Calculated properties

r2SCAN gives Co substituting for Cu (site 1 of 2) in Ba2YCu4O8 (Cmmm) (25% Co) a density of states within about 0.4 eV of the Fermi level of 0.245 states/eV per atom and a spin polarisation near the Fermi level of -16.74 %.

BEEF-vdW predicts that a Sb substitutional on Ni (Sb(Ni)) in monoclinic HNiOCl (#8) (1 out of 9) has a net spin moment of the cell of 15 μB and a largest spin moment on one atom of 1.498 μB.

PBEsol predicts that the (10-10) surface of Ni3Ga2Al (P-3m1) (10.5 Å film) has a work function of 4.8 eV.

HSEsol gives the (11-20) surface of MgCu2Se2 (R-3m) (15.7 Å film) a theoretical band gap of 1.4 eV.

PET-OMat-S (machine-learned potential) gives a neutral Ir vacancy (4-fold site) in CaIr2Sn2 (P4/nmm) (30-atom cell, from the pure elements) a defect formation energy of 0.4 eV.

PBEsol predicts that monoclinic Sc4BBr3Cl2 (#12) has a lowest optical phonon at the zone centre (negative if imaginary) of 68.81 cm⁻¹.

HSE06 gives orthorhombic ordered MgSe0.125Te0.875 (#25) an energy of formation of -1.1 eV per atom.

PBEsol+D3(BJ) predicts that a (100)-oriented surface of tetragonal CuAl2AsSe2 (#119) (9.9 Å thin film) (remark: doubtful: it includes the strain energy of another functional's geometry) has a surface energy of 1.0 J/m².

PBEsol gives the (010) surface of Mg2HgS3 (Fdd2) (12.1 Å film) an ionization potential of 6.3 eV.

DD-r²SCANH gives a Zn substitutional on Al (Zn(Al)) in Rh2O3(II)-type Al2O3 (1 out of 16) a theoretical widest gap near the Fermi level of 6.675 eV, a theoretical gap between filled and empty levels of 2.013 eV, a net spin moment of the cell of 1 μB and a largest spin moment on one atom of 0.371 μB. As measured, undoped Al2O3 (sapphire, R-3c) has a band gap of 9.0 eV (300 K).

r²SCAN+SOC gives a (110)-oriented surface of tetragonal ordered W0.5Mo0.5Pt2 (#123) (3.9 Å thin film) (remark: doubtful: it includes the strain energy of another functional's geometry) a surface energy of 2.5 J/m².

HSE06 gives a neutral As vacancy (site 1 of 2) in GaAl2N2As (P1) (24-atom cell, from the pure elements) (remark: doubtful: it includes the strain energy of another functional's geometry) a defect formation energy of 1.7 eV.